Computed values

With r²SCAN+rVV10, we obtain for monoclinic Be2PH (space group P21/m, monoclinic) a bulk modulus of 61 GPa.